Compound, Space group, Theory, Result, observed
orthorhombic VOTe, Pmn21, PBEsol, DOS within ~0.2 eV of EF 0.440 states/eV per atom; spin polarization near the Fermi level 71.06 %; maximum site-projected spin moment 1.517 Bohr magnetons, -
NiAs-type TiTe, -, PBE, DOS within ~0.2 eV of EF 0.746 states/eV per atom, -
tetragonal Sr2HfRuO6, P4/mmm, PBE, DOS within ~0.2 eV of EF 0.238 states/eV per atom; maximum site-projected spin moment 1.393 Bohr magnetons, -
51R-SiC, -, r2SCAN, lattice constant a 3.078 angstrom; lattice constant c 128.4 angstrom; D_calc 3.222 g/cm³; ⟨dNN⟩ 1.885 angstrom; shortest C nearest-neighbour distance 1.884 angstrom; largest C–ligand distance in the first coordination shell 1.894 angstrom, "a = 3.073, c = 128.17 Å (51R), density = 3.218 g/cm³ (51R, 300 K)"